r2SCAN+rVV10 predicts that Fr2LiYbI6 in Fm-3m has a mean Bader basin volume (Fr) of 45.6 Å³, a mean Bader basin volume (Li) of 4.1 Å³, a mean Bader basin volume (Yb) of 15.9 Å³ and a mean Bader basin volume (I) of 50.9 Å³. r2SCAN meta-GGA predicts that CuAl2CrTi2S8 in Cm, no. 8 has a mean Bader basin volume (Cu) of 13.5 Å³, a mean Bader basin volume (Al) of 5.2 Å³, a mean Bader basin volume (Cr) of 9.8 Å³, a mean Bader basin volume (Ti) of 9.6 Å³ and a mean Bader basin volume (S) of 24.8 Å³. r2SCAN+rVV10 gives C9H13N3O4 in P-1, no. 2 a mean Bader basin volume (C) of 7.7 Å³, a mean Bader basin volume (H) of 4.8 Å³, a mean Bader basin volume (O) of 16.8 Å³ and a mean Bader basin volume (N) of 14.8 Å³. r2SCAN meta-GGA gives InTaO4 in C2/m, no. 12 a mean Bader basin volume (In) of 12.4 Å³, a mean Bader basin volume (Ta) of 9.6 Å³ and a mean Bader basin volume (O) of 15.4 Å³.